[r2SCAN] orthorhombic Rb2Bi(IO3)5 (Aem2): ratio of bulk to shear moduli (K/G) = 1.89, longitudinal sound velocity = 3.08 km/s, sound velocity vT (shear mode) = 1.71 km/s, average sound velocity = 1.91 km/s, TD = 219 K, minimum lattice contribution to the thermal conductivity = 0.54 W/(m K)
[r2SCAN] Y2NiPt (Amm2) (remark: metallic, and in good metals electrons carry most of the heat): ratio of bulk to shear moduli (K/G) = 3.66, longitudinal sound velocity = 3.92 km/s, sound velocity vT (shear mode) = 1.75 km/s, average sound velocity = 1.98 km/s, TD = 213 K, minimum lattice contribution to the thermal conductivity = 0.54 W/(m K)
[r2SCAN] Ag5BiO4 (P21/c): ratio of bulk to shear moduli (K/G) = 4.63, longitudinal sound velocity = 3.08 km/s, sound velocity vT (shear mode) = 1.26 km/s, average sound velocity = 1.43 km/s, TD = 167 K, minimum lattice contribution to the thermal conductivity = 0.48 W/(m K)
[r2SCAN] Mg6PtAu2 (Immm) (remark: metallic, and in good metals electrons carry most of the heat): ratio of bulk to shear moduli (K/G) = 3.98, longitudinal sound velocity = 3.66 km/s, sound velocity vT (shear mode) = 1.59 km/s, average sound velocity = 1.79 km/s, TD = 193 K, minimum lattice contribution to the thermal conductivity = 0.50 W/(m K)
[r2SCAN] cubic ZrPdCuIn (F-43m) (remark: metallic, and in good metals electrons carry most of the heat): ratio of bulk to shear moduli (K/G) = 3.24, longitudinal sound velocity = 4.68 km/s, sound velocity vT (shear mode) = 2.19 km/s, average sound velocity = 2.46 km/s, TD = 285 K, minimum lattice contribution to the thermal conductivity = 0.76 W/(m K)
[r2SCAN+rVV10] tetragonal Ga2Te5 (I4/m): ratio of bulk to shear moduli (K/G) = 1.13, longitudinal sound velocity = 2.96 km/s, sound velocity vT (shear mode) = 1.88 km/s, average sound velocity = 2.07 km/s, TD = 195 K, minimum lattice contribution to the thermal conductivity = 0.38 W/(m K)
[r2SCAN+rVV10] hexagonal LaAuBi (P63/mmc) (remark: metallic, and in good metals electrons carry most of the heat): ratio of bulk to shear moduli (K/G) = 2.08, longitudinal sound velocity = 3.19 km/s, sound velocity vT (shear mode) = 1.73 km/s, average sound velocity = 1.93 km/s, TD = 189 K, minimum lattice contribution to the thermal conductivity = 0.40 W/(m K)
[r2SCAN] rhombohedral Sc3Cu8Zn (R3m) (remark: metallic, and in good metals electrons carry most of the heat): ratio of bulk to shear moduli (K/G) = 2.47, longitudinal sound velocity = 5.19 km/s, sound velocity vT (shear mode) = 2.66 km/s, average sound velocity = 2.98 km/s, TD = 367 K, minimum lattice contribution to the thermal conductivity = 1.0 W/(m K)
[r2SCAN] Y2Pt3 (C2/m) (remark: metallic, and in good metals electrons carry most of the heat): ratio of bulk to shear moduli (K/G) = 3.05, longitudinal sound velocity = 3.91 km/s, sound velocity vT (shear mode) = 1.87 km/s, average sound velocity = 2.10 km/s, TD = 229 K, minimum lattice contribution to the thermal conductivity = 0.57 W/(m K)
[r2SCAN] Ru2HfAl (P4/mmm) (remark: metallic, and in good metals electrons carry most of the heat): ratio of bulk to shear moduli (K/G) = 2.09, longitudinal sound velocity = 5.58 km/s, sound velocity vT (shear mode) = 3.01 km/s, average sound velocity = 3.36 km/s, TD = 405 K, minimum lattice contribution to the thermal conductivity = 1.1 W/(m K)
[r2SCAN] hexagonal Y3NiIn3Ga2 (P-62m) (remark: metallic, and in good metals electrons carry most of the heat): ratio of bulk to shear moduli (K/G) = 1.40, longitudinal sound velocity = 4.84 km/s, sound velocity vT (shear mode) = 2.92 km/s, average sound velocity = 3.23 km/s, TD = 346 K, minimum lattice contribution to the thermal conductivity = 0.77 W/(m K)
[r2SCAN+rVV10] monoclinic (C2H5N4)(NO3) (Cc): ratio of bulk to shear moduli (K/G) = 2.32, longitudinal sound velocity = 4.06 km/s, sound velocity vT (shear mode) = 2.13 km/s, average sound velocity = 2.38 km/s, TD = 338 K, minimum lattice contribution to the thermal conductivity = 1.1 W/(m K)